Simulation summary

When the neutral Hf vacancy (V_Hf) in HfAl₃ (hafnium trialuminide) (C2/m, no. 12) (32-atom cell, Hf-rich) is calculated with r2SCAN meta-GGA, the energy of formation is 2.35 eV. We ran DFT-LDA on a neutral S vacancy (site 1 of 2) in Cu2In2S3Se (C2) (32-atom cell, from the pure elements) and found that its energy of formation is 2.32 eV. When a neutral Rb vacancy in CsRbKCrF6 (F-43m) (40-atom cell, from the pure elements) is calculated with DFT (PBEsol), the energy of formation is 3.06 eV. When the neutral Ag vacancy (V_Ag) (site 4 of 4) in Ag6 In1 Sn1 (Pmm2, no. 25) (32-atom cell, from the pure elements) is calculated with DFT (PBE), the energy of formation is 0.57 eV. We ran DFT (PBEsol) on a neutral C-on-Si antisite (next to 2 C) in Si5C (Imm2) (30-atom cell, Si-rich) and found that its energy of formation is 2.54 eV. We ran revTPSS on a neutral vanadium-on-Ta antisite defect in O4 Ta1 V1 (Cmmm, no. 65) (24-atom cell, from the pure elements) (remark: doubtful: it includes the strain energy of another functional's geometry) and found that its energy of formation is 0.90 eV. When a neutral As-on-Ga antisite in GaB2As3 (Cm) (30-atom cell, from the pure elements) is calculated with DFT (PBE), the energy of formation is 1.96 eV. We ran DFT (PBEsol) on the neutral Al vacancy (V_Al) (11-fold site) in Al3 Pt2 (P-3m1, no. 164) (under -0.8% of biaxial strain in the (0001) plane, 30-atom cell, Al-rich) and found that its energy of formation is 2.81 eV.